r2SCAN gives BaTcO3 (Pm-3m) a ρ of 7.14 g/cm^3, an energy relative to competing phases of -70 meV/atom and a cohesive energy per atom of 5.78 eV atom⁻¹.
r2SCAN+rVV10 gives CaSrNCl (#74) a ρ of 3.56 g/cm^3, an energy relative to competing phases of 76 meV/atom and a cohesive energy per atom of 4.31 eV atom⁻¹.
r2SCAN gives Fe2USiC (#63) a site magnetic moment (max.) of 2.13 μB, a Js of 0.00 T, an unsigned degree of spin polarisation at EF of 0.0 % and an E(lowest non-FM order) − E(FM) of -18 meV per magnetic atom.
r2SCAN predicts that Hf6N (#162) has a formation energy of -0.60 eV atom⁻¹.
a learned potential, on a structure that the potential relaxed and DFT didn't gives RbLi3BeO3 (P21) a V_MLIP (MLIP-relaxed geometry, not DFT-relaxed) of 10.64 A^3/atom, a MLIP formation energy (MLIP-relaxed structure, no DFT relaxation) of -2.201 eV atom⁻¹ and a ML-potential decomposition energy (negative if stable, structure relaxed by the potential and not by DFT) of 20 meV/atom.
r2SCAN gives Ni3Mg5Li2O10 (#2) a V/N of 8.9 A^3/atom.
r2SCAN gives KFeS2 (R-3c) a net spin moment of 0.00 μ_B/atom.
r2SCAN+U gives Ni4Sb2O9 (#9) a net spin moment of 0.00 μ_B/atom.
r2SCAN gives MoW2NbB4 (#38) a V/N of 10.6 A^3/atom.
r2SCAN0 predicts that rubidium fluorosilicate (#225) has a net spin moment of 0.00 μ_B/atom.
r2SCAN+D4 predicts that P3O2F11 (P1) has a net spin moment of 0.00 μ_B/atom.
r2SCAN predicts that AlAgSi2O6 (#42) has a V/N of 18.6 A^3/atom.